| formula | space group | system | experiment | theory | remark | result |
|---|---|---|---|---|---|---|
| Y-Co-Ga compound Y2Co2Ga | Immm | spin-restricted | - | DFT (r2SCAN) | - | mean atomic volume 18.1 Å³ per atom |
| YZrSb | I4/mmm | (001) surface | - | r2SCAN+rVV10 | - | surface energy 1.05 J m-2 |
| Ruddlesden–Popper antiperovskite Li7O2Br3 | - | - | - | DFT (r2SCAN) | - | magnetization M 0.00 Bohr magnetons per atom |
| BaLa2Se4 | I-42d | - | - | DFT (r2SCAN) | - | enthalpy of formation -2.36 eV/atom |
| Cr-Mn compound CrMn | Pm-3m | (211)-oriented surface | - | r2SCAN+rVV10 | - | vacuum work function 4.08 eV |
| CaPtAl4Si2 | P-3m1 | - | - | DFT (r2SCAN) | - | mean atomic volume 19.8 Å³ per atom |
| Li-Y-Pd compound LiYPd2 | Fm-3m | (110)-oriented surface | - | DFT (r2SCAN) | - | vacuum work function 3.43 eV |
| NaCl-type AgF | - | - | density = 7.076 g/cm³ (rock salt (B1)), cohesive energy = 571 kJ/mol (heats of formation) | DFT (r2SCAN) | - | D_calc 7.07 g/cm^3; energy relative to competing phases 9 meV atom⁻¹; E_coh per atom 3.01 eV/atom |
| NbIO6 | R-3 | - | - | DFT (r2SCAN) | - | enthalpy of formation -1.32 eV/atom |
| GaIn3AsSb3 on InAs at +0.9% strain, cation first | - | - | - | VASP (LAK) | positive if it keeps its carrier in the second material | VBM offset -0.606 eV; conduction band offset (CBO) 0.278 eV |
| YWO4Br | C2/m | - | - | DFT (r2SCAN) | - | electron polaron level depth (E_CBM − ε_pol) 1.99 eV; stabilization energy due to electron self-trapping 0.72 eV; W-site electron polaron level below the conduction band edge 1.99 eV |
| MoS2: monolayer MoS2 with 2 C and 2 H added, and 2 S removed, structure edb2a6 | - | - | - | Our DFT code (PBEsol) | - | energy referenced to the starting point 0.60 eV |